ordered AlP$_{0.6}$As$_{0.4}$ (R3m); DFT-PBEsol; hole mass (harmonic mean over directions): 0.331 m_e
Sr$_2$PbZrO$_6$ (Fm$\bar{3}$m), at 2.5 GPa; DFT-PBEsol (remark: doubtful); hole mass (harmonic mean over directions): 1.228 m_e
ordered Ba$_{0.5}$Sr$_{0.5}$TiO$_3$ (Cmmm), on the lattice of BaSrHf2O6; DFT-PBE (remark: doubtful); hole mass (harmonic mean over directions): 1.330 m_e
Pb$_3$ZrTi$_2$O$_9$ (P4mm); DFT-PBE; hole mass (harmonic mean over directions): 0.608 m_e
MgSn$_3$O$_4$ (P4mm); rVV10 (remark: doubtful); hole mass (harmonic mean over directions): 1.017 m_e
ordered Ge$_{0.5}$Si$_{0.5}$O$_2$ (I$\bar{4}$), +2.4% biaxial strain in the (110) plane; DFT (r2SCAN) (remark: doubtful); hole mass (harmonic mean over directions): 4.947 m_e
GeBi2Sb2Te7 (P3m1), +3% biaxial strain in the (0001) plane, other dimensions held; rev-vdW-DF2 (remark: doubtful: the gap is so narrow that the bands may be inverted); hole mass (harmonic mean over directions): 0.113 m_e
Sc$_2$In$_3$Al$_2$N$_7$ (R3m); DFT (r2SCAN); hole mass (harmonic mean over directions): 0.608 m_e
Zn2SSe (P-4m2), +0.5% biaxial strain in the (001) plane; DFT-PBE; hole mass (harmonic mean over directions): 0.286 m_e; energy relative to the unstrained cell: 0.184 meV/atom; mean in-plane stress, positive in tension: 0.399 GPa
Al3BP4 (R3m); DFT-PBEsol; hole mass (harmonic mean over directions): 0.343 m_e
Ga$_3$PAsSb (Imm2), +2.4% uniaxial strain along [001]; GLLB-SC; hole mass (harmonic mean over directions): 0.098 m_e
ordered W$_{0.75}$Mo$_{0.25}$S$_{0.75}$Se$_{1.25}$ (P3m1), -3.6% biaxial strain in the (0001) plane; PBE+D3(BJ); hole mass (harmonic mean over directions): 1.230 m_e; energy relative to the unstrained cell: 42.69 meV/atom; mean in-plane stress, positive in tension: -10.58 GPa
BaFe$_2$HfO$_6$ (R3), +2% biaxial strain in the (10-10) plane, other dimensions held; DFT-PBE (remark: doubtful); hole mass (harmonic mean over directions): 1.685 m_e
ordered Hf$_{0.5}$Zr$_{0.5}$O$_2$ (Pc), -1.6% biaxial strain in the (001) plane; SCAN; hole mass (harmonic mean over directions): 2.123 m_e
ordered PbS$_{0.25}$Se$_{0.5}$Te$_{0.25}$ (C2/m), +2% uniaxial strain along [010], other dimensions held; LDA (VWN) (remark: doubtful: the gap is so narrow that the bands may be inverted); hole mass (harmonic mean over directions): 0.117 m_e
γ-LiAlO$_2$; DFT (LDA); hole mass (harmonic mean over directions): 2.502 m_e
LaYGeI$_2$, freestanding sheet; DFT-PBE; hole mass (harmonic mean over directions): 0.498 m_e
ilmenite-type MgSnO$_3$ (R$\bar{3}$); DFT-PBEsol (remark: doubtful); hole mass (harmonic mean over directions): 1.831 m_e
4H-SiC (P63mc), +2% biaxial strain in the (0001) plane; DFT-PBEsol; hole mass (harmonic mean over directions): 0.507 m_e [experimental value: unstrained SiC (4H, P63mc): hole mass = 1 m_e (300 K)]
ordered W$_{0.5}$Mo$_{0.5}$O$_3$ (P2$_1$), -2% biaxial strain in the (001) plane; DFT-PBEsol (remark: doubtful); hole mass (harmonic mean over directions): 1.733 m_e
ordered WSe$_{1.5}$Te$_{0.5}$ (P2$_1$/m); optB88-vdW; hole mass (harmonic mean over directions): 0.934 m_e
LiNb2AgO6 (R32); DFT-PBE; hole mass (harmonic mean over directions): 1.900 m_e
SnF$_2$Br$_2$ (Cmmm), +2.4% biaxial strain in the (010) plane; rVV10 (remark: doubtful); hole mass (harmonic mean over directions): 4.606 m_e
Pb$_2$ZrSnO$_6$ (Pmm2); DFT-PBE; hole mass (harmonic mean over directions): 0.669 m_e